Within HSE06 hybrid DFT, As on Sn's site in chalcopyrite CdSnAs2 (I-42d) is found to have a donor level (+1/0) above E$_v$ of 0.28 eV and a donor ionization energy (+1/0) of 0.00 eV.
Sr on Cs's site in CsOH·3H2O (P21/c) was studied in HSE06 hybrid DFT, where its donor level (+1/0) above E$_v$ equals 6.36 eV and its donor ionization energy (+1/0) equals 0.15 eV.